DFT results

compound & space group & system & theory & remark & result \\
\hline
BaSrIn$_4$O$_8$ & Pm, No. 6 & - & HISS+SOC & - & volume 15 Å³ per atom \\
B4P3Sb & P3m1 & - & GFN1-xTB (tight binding) & without LO-TO splitting & highest zone-center phonon frequency 782 cm⁻¹ \\
Be2Zn3S4Se & I-4m2 & - & MACE-MPA-0+D3(BJ) (machine-learned potential) & - & bulk modulus 82 GPa \\
Pr2Cu2GeSn & P-6m2 & - & PBEsol & - & net magnetic moment 0.7 μB per atom \\
PdAl$_2$ & P-62m, No. 189 & - & PBEsol & - & density of states within about 0.2 eV of the Fermi level 0.335 states/eV per atom; energy relative to the Fm-3m structure 7.59 meV/atom \\
MgHfF$_6$ & Fm-3m, No. 225 & - & TM & doubtful & hole mass (harmonic mean over directions) 3.281 m_e \\
AlO$_{3}$Ti & R$\bar{3}$ & +1% biaxial strain in the (0001) plane, other dimensions held & r2SCAN & - & net magnetic moment 0.2 μB per atom \\
L21 ScNi$_2$In & - & - & PET-OMat-S (machine-learned potential) & - & volume 15 Å³ per atom \\
CdInPS & R3m, No. 160 & +2.4% uniaxial strain along [0001] & PBEsol & - & calculated smallest direct gap 0.513 eV \\
CsCl-type VRu & - & +1% biaxial strain in the (110) plane & PBEsol & - & density of states within about 0.2 eV of the Fermi level 1.628 states/eV per atom; mean Fermi velocity 2.977 10⁵ m/s; energy relative to the unstrained cell 3.302 meV/atom; mean in-plane stress, positive in tension 3.900 GPa \\
CaHe$_2$HfF$_6$ & Fm-3m, No. 225 & - & r2SCAN & - & density 3.668 g/cm³; mean distance to the nearest neighbour 2.229 Å; lattice constant a 8.512 Å; mean distance from the Hf site to its 6 nearest neighbours 2.002 Å \\
D022 VNi3 & I4/mmm & - & HSEsol & - & density of states within about 0.2 eV of the Fermi level 0.340 states/eV per atom; mean Fermi velocity 4.753 10⁵ m/s \\
ScGaAlN$_3$ & I4mm, No. 107 & +1.5% biaxial strain in the (110) plane & HSE06 & - & calculated smallest direct gap 2.006 eV; energy relative to the unstrained cell 5.383 meV/atom; mean in-plane stress, positive in tension 5.769 GPa \\
Li$_4$AgCl$_5$ & R-3m, No. 166 & - & PBEsol+D3 & - & mean electron effective mass 0.70 electron masses \\
ScTa$_5$ & P-62m, No. 189 & - & PBEsol & - & volume 19 Å³ per atom \\
Be$_2$Cd$_3$S$_3$Se$_2$ & R3m, No. 160 & - & r2SCAN & - & calculated smallest direct gap 1.224 eV \\